Simulation summary

| Crystal | Space group | System | Functional | Atomic volume [Å³/atom] |
|---|---|---|---|---|
| intermetallic FePtNi₂ | Pmm2 | ε_biax = -4.5% in the (001) plane | PBE | 12.0 |